Calculated properties

Au1 Ta1 Te3 (Cmcm)
functional: DFT-PBE
magnetic moment per atom: 0.00 μ_B/atom

As2 Cs2 Th1 (Ibam)
functional: r2SCAN+rVV10
magnetic moment per atom: 0.00 μ_B/atom

pyrite-type OsTe2
functional: r2SCAN+rVV10
magnetic moment per atom: 0.00 μ_B/atom

wurtzite LiF
functional: PBE0
magnetic moment per atom: 0.00 μ_B/atom

F4 Fe1 Li1 (Cmmm)
functional: PBE0
magnetic moment per atom: 0.00 μ_B/atom

Mn6 P2 Sn4 Zr1 (P6/mmm)
functional: DFT-r2SCAN
magnetic moment per atom: 0.00 μ_B/atom

B1 Ba2 Sb1 Se5 (Cm)
functional: r2SCAN+rVV10
magnetic moment per atom: 0.00 μ_B/atom

α-Bi2Se3
functional: r2SCAN+D4
magnetic moment per atom: 0.00 μ_B/atom